First-principles data

non-crystalline WO₃, reaction W-O + NH3 → W-NH2 + H-O of one molecule with one W-O bond, minimum from a search over such bonds by PBE0-D3(BJ) on r2SCAN+rVV10 geometries (remark: barely checked against measurements; a learned potential made the glass; its cells are open ones, with large voids; probably about 0.2 eV too low, to judge by coupled cluster on molecules; the search is unsure in glasses with a metal) => transition-state energy (relative to the free gas and the empty glass) -0.88 eV
InAl3P4 [P-43m], interstitial C, an ordered alloy by DD-RSH-CAM (remark: a lower state may be missing; this method missed its lab check) => transition level above valence band (+1/0) 1.47 eV, transition level below conduction band (+1/0) 1.07 eV, transition level above valence band (0/-1) 1.83 eV, transition level below conduction band (0/-1) 0.72 eV
bare molybdenum (110) substrate, band of the N-H stretch of NH bonded to C and two Mo (one mode per cell) at the reacting site after the step aniline → NHPh* + H* (aniline dissociates at a bond to H), lateral cell size 1.1 nm² by DFT (PBEsol) (remark: not checked against measurements; the product may have lower forms) => infrared intensity (per cell, field normal to the surface) 0.5 km/mol
α-Al₂O₃, Be_Al, charge +1, spin 1, about C1 symmetry, nucleus: Al with 6 O at 1.82 to 1.98 Å, 1.89 Å from the atom with the most spin by hybrid DFT (HSE06) (remark: the isotropic part lacks core polarization) => isotropic ²⁷Al hyperfine coupling a -11.9 MHz, axial ²⁷Al hyperfine coupling b (A∥ = a + 2b) 0.65 MHz